First-principles data

With DFT (r2SCAN), we obtain for an O vacancy with 2 La in place of Hf and Zr beside it near the interface of orthorhombic Hf0.5Zr0.5O2(100) on amorphous Al2O3 (depth in a-Al₂O₃ = 0.0 Å, relative to interface 1) (remark: one site in one model; shallow levels aren't counted) a stable charge with the Fermi level at the VBM of orthorhombic Hf0.5Zr0.5O2 of 0.00 e and a stable charge with the Fermi level at the CBM of orthorhombic Hf0.5Zr0.5O2 of -2 e.